DFT results

According to DFT-PBE, NbZrN2 [P-6m2, no. 187] (uniaxially strained by +3% along [11-20]) (remark: without LO-TO splitting) has a highest optical phonon frequency at Γ of 620 cm⁻¹. According to PBEsol+SOC, ordered CdS0.5Se0.5 [P4/mmm, no. 123] (uniaxially strained by +0.8% along [001]) (remark: without LO-TO splitting) has a highest optical phonon frequency at Γ of 193 cm⁻¹.